First-principles data

Al3 O6 Sc1 (space group #8) / HSE03 / calculated E_g 5.98 eV
Mn2 Ru3(001) surface (space group #71), 19.9 Å film / PBE (remark: not the ground state) / near-Fermi-level density of states (DOS, window half-width ≈ 0.2 eV) 1.233 states/eV per atom / spin polarization near the Fermi level 8.39 % / largest single-site spin moment (m_max) 2.098 μ_B